With r2SCAN+rVV10, we obtain for the reaction O-H* + Sn(OtBu)4 → O-Sn(OtBu)3* + tBuOH (first ligand exchange) on hydroxylated rutile SnO2(110), with 4.7 terminal OH and 4.7 bridging OH per nm² (1.29 nm² cell) (remark: sensitive to the slab's thickness) a zero-point energy correction to the reaction energy from the separated reactants to the separated products of 0.01 eV. Calculations on the reaction Si-O + H2S → Si-SH + H-O of one molecule with one Si-O bond in Si40O40N18C10H14 model of amorphous SiOCN with 11 at.% hydrogen (single representative site, bond length 1.66 Å, bond angle 120° at the leaving O, nearest neighbors 2 O, 1 N and 1 C for the attacked Si and 2 Si for the leaving O) with r2SCAN+rVV10 (remark: the glass is a bond-switching model; the attacked bond doesn't fully break) yield a ZPE(products) − ZPE(free reactant molecule) − ZPE(empty glass) of 0.15 eV. With r2SCAN+rVV10, we obtain for the etch step (*N)SiF3 + Cl(g) → *N• + SiClF3(g) (Cl• breaking the last Si-N back bond, from the Si side; once the site has reacted with 2 HF) on amorphous Si3N4 with 4.3 F and 4.3 NH per nm² (at a site where one Si atom starts bonded to F at 1.57, F at 1.58, F at 1.58, N at 1.67 Å, 1.16 nm² cell) (remark: its edge-sharing tetrahedra may be unusually reactive; one patch of a glass that a learned potential made; one site of one small amorphous model; the surface is metastable, as it has a lower form; without the halogen atom's spin-orbit coupling) a zero-point energy correction to the reaction energy, from separated reactants to separated products of -0.03 eV. With r2SCAN+rVV10, we obtain for the reaction Ta-N + HCl → Ta-Cl + H-N of one molecule with one Ta-N bond in non-crystalline Ta3N5 (one representative bond of length 2.04 Å between the attacked Ta (bound to 5 N) and the departing N (bound to 4 Ta, at 97°, 98° and 140° to the bond)) (remark: a learned potential made the glass; other bonds change too; the molecule splits at another bond first; the attacked bond doesn't fully break) a ZPE(products) − ZPE(free reactant molecule) − ZPE(empty glass) of 0.15 eV.